Simulation summary

KPbSbBr6 in P-31c
functional: r2SCAN shifted to the HSE06 gap + spin-orbit coupling
direct absorption onset at α = 1 μm⁻¹: 3.13 eV
calculated blueshift of the absorption onset from the bandgap: 0.05 eV
direct absorption onset at α = 10 μm⁻¹: 3.39 eV
direct absorption coefficient at 589 nm: 0.00 per μm
photovoltaic efficiency limit of a 0.5 μm film from direct optical transitions: 3.3 %

C8H24Cl2CuN4O8 in No. 2
functional: r2SCAN+rVV10 shifted to the HSE06 gap
direct absorption onset at α = 1 μm⁻¹: 5.73 eV
calculated blueshift of the absorption onset from the bandgap: 2.09 eV
direct absorption onset at α = 10 μm⁻¹: 5.79 eV
direct absorption coefficient at 589 nm: 0.00 per μm
photovoltaic efficiency limit of a 0.5 μm film from direct optical transitions: 0.0 %

C14H10N6O4Zn in No. 9
functional: r2SCAN+rVV10 shifted to the HSE06 gap
direct absorption onset at α = 1 μm⁻¹: 4.46 eV
calculated blueshift of the absorption onset from the bandgap: 0.02 eV
direct absorption onset at α = 10 μm⁻¹: 4.54 eV
direct absorption coefficient at 589 nm: 0.00 per μm
photovoltaic efficiency limit of a 0.5 μm film from direct optical transitions: 0.0 %

ytterbium oxybromide in No. 129
functional: r2SCAN+rVV10 shifted to the HSE06 gap
direct absorption onset at α = 1 μm⁻¹: 3.62 eV
calculated blueshift of the absorption onset from the bandgap: 0.00 eV
direct absorption onset at α = 10 μm⁻¹: 3.63 eV
direct absorption coefficient at 589 nm: 0.00 per μm
photovoltaic efficiency limit of a 0.5 μm film from direct optical transitions: 0.8 %